RuGdSi (100) surface [P4/nmm], 8.3 Å thick film by v2-sregTM => theoretical band gap 0.0 eV
PdCoY₄ (110) surface [C2/c], 12.7 Å thick film by GGA-PBEsol => theoretical band gap 0.0 eV